r²SCAN gives the Sr-Be compound SrBe13 (Fm-3c) (remark: metallic, and in good metals electrons carry most of the heat) an electronic heat conductivity λ_e at 300 K by the Wiedemann–Franz–Lorenz law of 43 W/(m K), a ratio of bulk to shear moduli (K/G) of 0.80, a longitudinal sound velocity of 10.3 km s⁻¹, a S-wave velocity V_S of 7.06 km s⁻¹, a v_m of 7.69 km s⁻¹, a T_Debye of 1060 K and a minimum phonon thermal conductivity of 2.9 W/(m K).

r²SCAN+rVV10 shifted to the HSE06 gap gives C9H11CuNO3 (P-1) a static refractive index n(0) of 1.68, a high-frequency dielectric constant ε_∞ of 2.81, a refractive index at 589 nm of 1.71, a birefringence in the long-wavelength limit of 0.210, a Δn(589 nm) of 0.232 and a ν_d of 32.

r²SCAN predicts that the La-Y-Ag-Al compound LaYAgAl (F-43m) has an average QTAIM charge of La of 1.22 e, an average QTAIM charge of Y of 1.52 e, an average QTAIM charge of Ag of -1.21 e and an average QTAIM charge of Al of -1.54 e.

r²SCAN predicts that the La-Co-Ni compound La3Co4Ni2 (C2/m) has a ρλ figure of merit along the worst transport axis of 51.4 ×10⁻¹⁶ Ω m².

r²SCAN gives the magnesium platinum silicide Mg3Pt4Si2 (C2/m) a Pt 5d projected DOS at the Fermi level (states/eV per Pt atom) of 0.19 and a Si 3p projected DOS at the Fermi level (states/eV per Si atom) of 0.33.

r²SCAN gives the yttrium scandium indium nitride YSc2InN (P4/mmm) a d_NN(Sc–N) of 2.25 Å, a d_NN(Y–N) of 2.37 Å and a d_NN(Y–In) of 3.18 Å.

r²SCAN predicts that MnCu5Au4 (C2/m) has a magnetic moment per atom of 0.0 μB/atom.

r²SCAN gives the 193Ir Mössbauer spectrum of LaNiIrGe2 (P4/nmm) an isomeric shift of iridium referred to Ir metal of -0.47 mm/s.